Calculated properties

- monoclinic Rb4In4Po3Te (Cm, No. 8): BEEF-vdW (remark: doubtful: it includes the strain energy of another functional's geometry) alloy formation enthalpy from the Cmcm parent compounds RbInPo and RbInTe 0.820 meV per atom